Computed values

crystal  symmetry  method  result
monoclinic NaLiTiS$_3$  No. 8  r2SCAN+rVV10  density ρ 2.61 g cm⁻³; ΔE vs. competing phases 36 meV/atom; crystal binding energy relative to isolated atoms 4.32 eV atom⁻¹
orthorhombic Ca$_2$Pt$_2$Hg  No. 71  r²SCAN  density ρ 10.01 g cm⁻³; ΔE vs. competing phases -28 meV/atom; crystal binding energy relative to isolated atoms 4.08 eV atom⁻¹; D(E$_F$) 0.42 per eV per atom